DFT results

At the HISS level, hydrogen interstitial (H_i) in amorphous Sn-Zn oxide with Sn:Zn = 1:1 (Fermi level at the conduction band minimum, against ½H2) (remark: a learned potential made the glass; not checked against measurements) shows a std. dev. over samples of E_f at the most stable site, charge +1 of 0.11 eV and a between-sample standard deviation of the formation energy at the energetically most favorable site for charge -1, with the -1 state restricted to the hydride of 0.24 eV.
According to HSE06, hydrogen interstitial (H_i) in a-In-Al-Zn-O with In:Al:Zn = 3:1:2 (Fermi level at the conduction band minimum, against ½H2) (remark: a learned potential made the glass; not checked against measurements) has a std. dev. over samples of E_f at the most stable site, charge +1 of 0.13 eV and a between-sample standard deviation of the formation energy at the energetically most favorable site for charge -1, with the -1 state restricted to the hydride of 0.09 eV.